Crystal & Symmetry & Theory & Remark & Result \\
\hline
Br3 Se1 Y2 & Imm2 & rev-vdW-DF2 & the crystal is unstable & ΔE for Br(s) release 1.57 eV per Br atom \\
Br8 Mg1 Sn3 & R-3m & r2SCAN+rVV10 & the crystal is unstable & ΔE for Br(s) release 1.12 eV per Br atom \\
Cs2FeBr6 & Fm-3m & r2SCAN+rVV10 & - & ΔE for Br(s) release 0.15 eV per Br atom; first-stage gravimetric bromine release capacity 10.0 % \\
Br9 Tl3 Zr2 & P63/m & rev-vdW-DF2 & the crystal is unstable & ΔE for Br(s) release 1.65 eV per Br atom \\